r2SCAN+rVV10 gives anatase-structured TiO<sub>2</sub> ((112) film at +0.5% biaxial strain, space group C2/c) (remark: not checked against measurements) a ΔE<sub>strain</sub> relative to the unstrained structure of 1.4 meV per formula unit and an average in-plane stress (tensile positive) of 1.2 GPa.
r2SCAN+rVV10 gives the Ruddlesden-Popper form of Sr<sub>3</sub>Ti<sub>2</sub>O<sub>7</sub> ((001) film at -0.5% biaxial strain, space group I4/mmm) (remark: not checked against measurements) a ΔE<sub>strain</sub> relative to the unstrained structure of 7.7 meV per formula unit and an average in-plane stress (tensile positive) of -1.7 GPa.
GGA-PBEsol predicts that perovskite SrSnO3 ((001) film at -2% biaxial strain, space group P21/m) (remark: not checked against measurements) has a ΔE<sub>strain</sub> relative to the unstrained structure of 45.1 meV per formula unit and an average in-plane stress (tensile positive) of -5.6 GPa.
DFT-LDA gives Ba-substituted perovskite SrTiO<sub>3</sub> (3 Ba on Sr sites per 4 formula units) (lowest arrangement found, (001) film clamped to the lattice of SrRuO3, space group P4mm) (remark: not checked against measurements; for one orientation of the dopants) a ΔE<sub>strain</sub> relative to the unstrained structure of 23.0 meV per formula unit, an average in-plane stress (tensile positive) of -4.6 GPa and an in-plane biaxial strain (tensile positive) of -1.54 %.
DFT-LDA predicts that Ba-substituted perovskite SrTiO<sub>3</sub> (4 Ba on Sr sites per 8 formula units) (one quasi-random cell, (001) film at +2% biaxial strain, space group Ama2) (remark: not checked against measurements; for one orientation of the dopants) has a ΔE<sub>strain</sub> relative to the unstrained structure of 34.0 meV per formula unit and an average in-plane stress (tensile positive) of 4.3 GPa.
DFT-LDA predicts that rutile-structured TiO<sub>2</sub> with Ti-site Hf substitution (1 in 8 f.u.) ((110) film clamped to the lattice of SnO2, space group Cm) (remark: not checked against measurements; functionals give different space groups; for one orientation of the dopants) has a ΔE<sub>strain</sub> relative to the unstrained structure of 236.4 meV per formula unit, an average in-plane stress (tensile positive) of 15.9 GPa, an in-plane lattice-mismatch strain via basal parameter a (negative if compressive) of 3.01 % and an in-plane strain ε<sub>∥</sub> applied via c (> 0 for tension) of 8.00 %.
DFT-LDA gives Hf-substituted perovskite SrTiO<sub>3</sub> (1 Hf on Ti sites per 4 formula units) ((110) film at 0% biaxial strain, space group P1) (remark: not checked against measurements; for one orientation of the dopants) a ΔE<sub>strain</sub> relative to the unstrained structure of 4.1 meV per formula unit and an average in-plane stress (tensile positive) of -0.8 GPa.
GGA-PBEsol gives BaSnO<sub>3</sub> (perovskite) ((111) film at -2% biaxial strain, space group C2/c) (remark: not checked against measurements; its symmetry isn't settled) a ΔE<sub>strain</sub> relative to the unstrained structure of 53.8 meV per formula unit and an average in-plane stress (tensile positive) of -6.4 GPa.
GGA-PBEsol gives Ga-doped rutile TiO<sub>2</sub> with 2 Ga replacing Ti and 1 O vacancy per 8 formula units (lowest arrangement found, (101) film clamped to the lattice of SnO2, space group P1) (remark: not checked against measurements; for one orientation of the dopants) a ΔE<sub>strain</sub> relative to the unstrained structure of 98.8 meV per formula unit, an average in-plane stress (tensile positive) of 9.7 GPa, an in-plane lattice-mismatch strain via basal parameter a (negative if compressive) of 3.81 % and an in-plane strain ε<sub>∥</sub> applied via c (> 0 for tension) of 8.21 %.
GGA-PBEsol predicts that Ruddlesden-Popper Ca2TiO4 ((001) film at +2% biaxial strain, space group P42/ncm) (remark: not checked against measurements) has a ΔE<sub>strain</sub> relative to the unstrained structure of 28.2 meV per formula unit and an average in-plane stress (tensile positive) of 2.4 GPa.
GGA-PBEsol gives rock-salt MgO with 4 Be for Mg in 16 formula units (one quasi-random cell, (111) film at +1% biaxial strain, space group P1) (remark: not checked against measurements; for one orientation of the dopants) a ΔE<sub>strain</sub> relative to the unstrained structure of 3.4 meV per formula unit and an average in-plane stress (tensile positive) of 3.0 GPa.
DFT-LDA gives SrHfO<sub>3</sub> (perovskite) ((001) film at -1% biaxial strain, space group P21/m) (remark: not checked against measurements) a ΔE<sub>strain</sub> relative to the unstrained structure of 13.6 meV per formula unit and an average in-plane stress (tensile positive) of -3.5 GPa.
r2SCAN+rVV10 gives rutile-structured TiO<sub>2</sub> ((110) film clamped to the lattice of WO2, space group Imma) (remark: not checked against measurements) a ΔE<sub>strain</sub> relative to the unstrained structure of 198.8 meV per formula unit, an average in-plane stress (tensile positive) of -9.1 GPa, an in-plane lattice-mismatch strain via basal parameter a (negative if compressive) of 6.62 % and an in-plane strain ε<sub>∥</sub> applied via c (> 0 for tension) of -6.06 %.
DFT-LDA predicts that LaAlO<sub>3</sub> (perovskite) ((001) film at +2% biaxial strain, space group Imma) (remark: not checked against measurements) has a ΔE<sub>strain</sub> relative to the unstrained structure of 43.8 meV per formula unit and an average in-plane stress (tensile positive) of 6.7 GPa.
r2SCAN+rVV10 predicts that Zr-substituted perovskite SrTiO<sub>3</sub> (1 Zr on Ti sites per 4 formula units) ((001) film at +3% biaxial strain, space group P1) (remark: not checked against measurements; for one orientation of the dopants; its symmetry isn't settled) has a ΔE<sub>strain</sub> relative to the unstrained structure of 90.0 meV per formula unit and an average in-plane stress (tensile positive) of 6.0 GPa.
r2SCAN+rVV10 gives the Ruddlesden-Popper form of Ca<sub>3</sub>Hf<sub>2</sub>O<sub>7</sub> ((001) film at +2% biaxial strain, space group Cmc21) (remark: not checked against measurements) a ΔE<sub>strain</sub> relative to the unstrained structure of 137.1 meV per formula unit and an average in-plane stress (tensile positive) of 5.6 GPa.